PBE0-D3(BJ)//ωB97X-D3(BJ) run on electron-impact ion-pair formation from gas-phase SnH2(OH2) giving SnH(OH2)⁺ and H⁻ (remark: not checked against measurements) finished: minimum energy thermochemically required for the reaction at 0 K = 8.33 eV
PBE0-D3(BJ)//ωB97X-D3(BJ) run on gas-phase dissociative ionization e⁻ + iBu → iPr + CH2⁺ + 2 e⁻, parent molecule: isobutyl radical (remark: not checked against measurements) finished: minimum energy thermochemically required for the reaction at 0 K = 14.49 eV